{"compound": "Ca₆OSSi₂", "space_group": "C2/m", "method": "MACE-MPA-0 (machine-learned potential)", "Voigt–Reuss–Hill shear modulus [GPa]": 22.81, "Young's modulus (Voigt–Reuss–Hill average) [GPa]": 58.75, "max. Γ phonon freq. (computed cell) [cm-1]": 304.4, "polycrystalline Poisson's ratio ν (Hill average)": 0.288, "polycrystalline P-wave velocity [km s⁻¹]": 5.722, "polycrystalline shear wave velocity [km s⁻¹]": 3.124}
{"compound": "CaCl₂", "space_group": "Fm3̄m", "method": "DFT-r2SCAN", "Voigt–Reuss–Hill shear modulus [GPa]": 14.88, "Young's modulus (Voigt–Reuss–Hill average) [GPa]": 40.06, "relative energy E_rel (reference: Pnnm structure) [meV atom⁻¹]": 41.63, "polycrystalline Poisson's ratio ν (Hill average)": 0.346, "polycrystalline P-wave velocity [km s⁻¹]": 5.082}
{"compound": "Ag₃Si", "space_group": "Cmmm", "method": "MACE-MPA-0 (machine-learned potential)", "Voigt–Reuss–Hill shear modulus [GPa]": 20.03, "Young's modulus (Voigt–Reuss–Hill average) [GPa]": 55.58, "polycrystalline Poisson's ratio ν (Hill average)": 0.388, "polycrystalline P-wave velocity [km s⁻¹]": 3.583, "polycrystalline shear wave velocity [km s⁻¹]": 1.535, "Debye temperature (elastic) [K]": 200.2}
{"compound": "NaBSiS4", "space_group": "I-4", "method": "SevenNet-l3i5 (machine-learned potential)", "Voigt–Reuss–Hill shear modulus [GPa]": 18.42, "Young's modulus (Voigt–Reuss–Hill average) [GPa]": 48.18, "elastic tensor component C11 [GPa]": 75.30, "elastic tensor component C12 [GPa]": 26.24, "elastic tensor component C13 [GPa]": 30.88, "elastic tensor component C33 [GPa]": 53.34}
{"compound": "MoNiPtV", "space_group": "Pmmm", "method": "PET-OMat-S (machine-learned potential)", "Voigt–Reuss–Hill shear modulus [GPa]": 98.57, "Young's modulus (Voigt–Reuss–Hill average) [GPa]": 257.7, "polycrystalline Poisson's ratio ν (Hill average)": 0.307, "polycrystalline P-wave velocity [km s⁻¹]": 5.399, "polycrystalline shear wave velocity [km s⁻¹]": 2.848, "Debye temperature (elastic) [K]": 396.3}
{"compound": "CuIn₃P₂S₂", "space_group": "P4̄m2", "method": "PET-OMat-S (machine-learned potential)", "Voigt–Reuss–Hill shear modulus [GPa]": 28.11, "Young's modulus (Voigt–Reuss–Hill average) [GPa]": 73.08, "elastic tensor component C11 [GPa]": 109.6, "elastic tensor component C12 [GPa]": 27.93, "elastic tensor component C13 [GPa]": 48.68, "elastic tensor component C33 [GPa]": 78.94}
{"compound": "BeMgGeTe4", "space_group": "I-4", "method": "PET-MAD-S 1.6 (machine-learned potential)", "Voigt–Reuss–Hill shear modulus [GPa]": 17.87, "Young's modulus (Voigt–Reuss–Hill average) [GPa]": 45.18, "elastic tensor component C11 [GPa]": 45.12, "elastic tensor component C12 [GPa]": 21.24, "elastic tensor component C13 [GPa]": 26.79, "elastic tensor component C33 [GPa]": 49.14}
{"compound": "NiNb2O6", "space_group": "C2/m", "method": "DFT-PBEsol", "Voigt–Reuss–Hill shear modulus [GPa]": 44.79, "Young's modulus (Voigt–Reuss–Hill average) [GPa]": 119.3, "largest local magnetic moment (spin contribution) [μ_B]": 1.553, "polycrystalline Poisson's ratio ν (Hill average)": 0.332, "polycrystalline P-wave velocity [km s⁻¹]": 5.787, "polycrystalline shear wave velocity [km s⁻¹]": 2.905}